First-principles data

## SnSiC2 (P63mc), (11-20) surface, 5.0 Å film
RPBE results
VBM depth below vacuum: 4.44 eV